{"compound": "HZO (HfZrO4)", "space_group": "No. 7", "system": "defect pair of a vacant oxygen site and an aluminum-on-zirconium substitution, ordered phase of the alloy, minimum-energy defect configuration at each q", "method": "HSE06", "remark": "not checked against measurements", "(0/1-) acceptor level above the valence band [eV]": 4.37, "d(ET − EV)/dp, 0/-1 level [meV/GPa]": 6, "pressure derivative of the (0/-1) level depth below the conduction-band minimum [meV/GPa]": 5}
{"compound": "alpha-quartz silica", "space_group": "No. 154", "system": "mercury-on-silicon substitution, overall spin moment 1 μB when the defect charge is -1, 0 μB when it is -2, metastable arrangement when it is -1", "method": "DD-r2SCAN", "(1-/2-) double acceptor level above the valence band [eV]": 5.48, "(1-/2-) double acceptor level below the conduction band [eV]": 5.10}
{"compound": "α-gallium nitride", "system": "defect pair of a nitrogen interstitial and a nitrogen interstitial, minimum-energy configuration at every charge state", "method": "DD-r2SCAN", "remark": "not checked against measurements", "(1+/0) donor level above the valence band [eV]": 2.51, "d(ET − EV)/dp, +1/0 level [meV/GPa]": -1, "pressure derivative of the (+1/0) level depth below the conduction-band minimum [meV/GPa]": 39}
{"compound": "substitutional point defect Ni_N in an unsupported h-BN monolayer", "method": "r2SCAN+rVV10 with spin–orbit coupling", "remark": "such values missed their lab check", "(1+/0) donor level above the valence band [eV]": 1.56, "ε(+1/0) − E_vac [eV]": -4.48, "(0/1-) acceptor level above the valence band [eV]": 4.47, "ε(0/-1) − E_vac [eV]": -1.57}
{"compound": "alpha-calcium fluoride", "system": "nitrogen-on-fluorine substitution", "method": "HSE06", "remark": "the host's gap may be too narrow", "(1-/2-) double acceptor level above the valence band [eV]": 7.25, "(1-/2-) double acceptor level below the conduction band [eV]": 2.19}
{"compound": "Cl_Te defect in a free-standing 2H-WTe2 monolayer", "method": "r2SCAN+rVV10 with spin–orbit coupling", "remark": "depends on the cell's size; a carrier spreads over the cell; such values missed their lab check", "(1+/0) donor level above the valence band [eV]": 0.53, "(1+/0) donor level below the conduction band [eV]": 0.33, "ε(+1/0) − E_vac [eV]": -4.06, "(0/1-) acceptor level above the valence band [eV]": 0.77, "(0/1-) acceptor level below the conduction band [eV]": 0.08, "ε(0/-1) − E_vac [eV]": -3.82}
{"compound": "single O atom adsorbed on free-standing puckered GeS monolayer", "method": "r2SCAN+rVV10", "remark": "the carrier is lower when delocalised; the same atoms are lower as another defect; one charge is never the lowest in HSE06 (negative U); an unsure charge correction; such values missed their lab check", "(2+/1+) double donor level above the valence band [eV]": -0.53, "(2+/1+) double donor level below the conduction band [eV]": 2.51, "ε(+2/+1) − E_vac [eV]": -5.86}
{"compound": "3C-silicon carbide", "space_group": "No. 216", "system": "fluorine in an interstitial position", "method": "r2SCAN with HSE06 band edges", "remark": "a lower state may be missing; a charge may not be stable", "(1+/1-) transition level above the valence band [eV]": 1.15, "(1+/1-) transition level below the conduction band [eV]": 1.07}
{"compound": "zinc-blende aluminum phosphide", "system": "copper in an interstitial position", "method": "r2SCAN with HSE06 band edges + a hydrogenic model with r2SCAN's band mass", "remark": "a lower state may be missing; not converged with the cell's size; less sure for a partly filled d or f shell", "(1+/0) donor level above the valence band [eV]": 2.23, "(1+/0) donor level below the conduction band [eV]": 0.05}
{"compound": "alpha-bismuth telluride", "system": "boron in an interstitial position", "method": "DD-RSH-CAM", "remark": "a lower state may be missing; spin-orbit coupling matters here, and is left out; this method missed its lab check", "(3+/1+) transition level above the valence band [eV]": 0.37, "(3+/1+) transition level below the conduction band [eV]": 0.32}
{"compound": "a-Ga2O3:O_i", "system": "where at net charge 0 the defect is a peroxide dumbbell, its two O ends bound to Ga at 1.95/1.97 Å and 1.91/2.03 Å respectively", "method": "r2SCAN", "remark": "a learned potential made the glass; not checked against measurements, and a related check on crystals missed; one site in one model", "(0/2-) transition level above the valence band [eV]": 0.97}
{"compound": "rhombohedral yttrium oxyfluoride", "system": "silicon-on-fluorine substitution", "method": "HSE06", "remark": "the host's gap may be too narrow", "(0/1-) acceptor level above the valence band [eV]": 5.09, "(0/1-) acceptor level below the conduction band [eV]": 1.54}
{"compound": "zinc-blende boron phosphide", "space_group": "No. 216", "system": "aluminum in an interstitial position", "method": "r2SCAN with HSE06 band edges", "remark": "a lower state may be missing; may be too deep; a charge may not be stable; only probably shallow", "(1+/0) donor level above the valence band [eV]": 1.68, "(1+/0) donor level below the conduction band [eV]": 0.28}
{"compound": "YAl3N4", "space_group": "No. 8", "system": "hydrogen-on-nitrogen substitution, chemically ordered alloy, host site 2a with 2 Al/2 Y coordination, d_avg = 1.99 Å", "method": "DD-RSH-CAM", "(2+/1+) double donor level above the valence band [eV]": 2.46, "(2+/1+) double donor level below the conduction band [eV]": 1.81, "(1+/0) donor level above the valence band [eV]": 2.86, "(1+/0) donor level below the conduction band [eV]": 1.41}
{"compound": "added Ir atom in a-SiCN:H (H content 39 at.%)", "system": "most stable site in each amorphous cell, cell-averaged", "method": "DD-PBE0 on r2SCAN geometries", "remark": "not checked against measurements; the glass is a bond-switching model", "(3+/1+) transition level above the valence band [eV]": 0.69, "(1+/0) donor level above the valence band [eV]": 2.85, "(0/1-) acceptor level above the valence band [eV]": 3.16}
{"compound": "HfSiO4", "space_group": "I41/amd", "system": "H on O's site", "method": "r2SCAN with HSE06 band edges", "remark": "the carriers may be the host's own; the host's gap may be too narrow; the carriers probably lie mostly on the host's atoms; this method missed its lab check", "(1+/1-) transition level above the valence band [eV]": 5.54, "(1+/1-) transition level below the conduction band [eV]": 1.70}
{"compound": "Na_W defect in a free-standing 2H-WSe2 monolayer", "method": "r2SCAN+rVV10", "remark": "such values missed their lab check", "(1-/2-) double acceptor level above the valence band [eV]": 1.82, "(1-/2-) double acceptor level below the conduction band [eV]": -0.11, "ε(-1/-2) − E_vac [eV]": -3.53}
{"compound": "diamond cubic silicon", "space_group": "No. 227", "system": "zirconium in an interstitial position, minimum-energy configuration at every charge state", "method": "DD-r2SCAN", "remark": "the spin is unsure", "(1+/0) donor level above the valence band [eV]": 0.81, "d(ET − EV)/dp, +1/0 level [meV/GPa]": -17, "pressure derivative of the (+1/0) level depth below the conduction-band minimum [meV/GPa]": 0, "expt.": "Si (Fd-3m): defect level below the conduction band = 0.41 eV (single crystal, for Zr, donor, interstitial Zr, DLTS)"}
{"compound": "zinc-blende GeSi", "space_group": "No. 216", "system": "manganese-on-silicon substitution", "method": "r2SCAN with HSE06 band edges", "remark": "less sure for a partly filled d or f shell; this method missed its lab check", "(0/1-) acceptor level above the valence band [eV]": 0.57, "(0/1-) acceptor level below the conduction band [eV]": 0.52}
{"compound": "oxygen atom replacing sulfur in a free-standing 1T-SnS2 monolayer", "method": "dielectric-dependent range-separated hybrid r2SCAN", "remark": "the defect holds the carrier little better than the perfect sheet does; such values missed their lab check", "(2+/0) transition level above the valence band [eV]": 0.44, "(2+/0) transition level below the conduction band [eV]": 3.15, "ε(+2/0) − E_vac [eV]": -7.59}
{"compound": "N on S's site in free-standing monolayer 1T-HfS2", "method": "r2SCAN+rVV10", "remark": "a shallow level, mostly set by the cell's size; depends on the cell's size; such values missed their lab check", "(0/1-) acceptor level above the valence band [eV]": 0.20, "(0/1-) acceptor level below the conduction band [eV]": 1.42, "ε(0/-1) − E_vac [eV]": -6.50}
{"compound": "alpha-silicon nitride", "system": "gold in an interstitial position", "method": "r2SCAN with HSE06 band edges", "remark": "a lower state may be missing; spin-orbit coupling matters here, and is left out; less sure for a partly filled d or f shell; the host's gap may be too narrow", "(1+/0) donor level above the valence band [eV]": 3.56, "(1+/0) donor level below the conduction band [eV]": 2.57, "(0/1-) acceptor level above the valence band [eV]": 3.87, "(0/1-) acceptor level below the conduction band [eV]": 2.26}
{"compound": "IGZO (InGaZnO4)", "space_group": "No. 10", "system": "antisite zinc on the indium sublattice, cation-ordered structure, In site coordinated by 6 O, average distance 2.19 Å, total magnetic moment 1 μB for q = 0 and 0 μB for q = -1, metastable configuration for q = -1", "method": "HSE06", "(0/1-) acceptor level above the valence band [eV]": 0.54, "(0/1-) acceptor level below the conduction band [eV]": 2.48}
{"compound": "diamond-cubic germanium", "system": "germanium interstitial, minimum-energy configuration at every charge state", "method": "r2SCAN", "(2+/0) transition level above the valence band [eV]": 0.13, "d(ET − EV)/dp, +2/0 level [meV/GPa]": -3, "pressure derivative of the (+2/0) level depth below the conduction-band minimum [meV/GPa]": 50}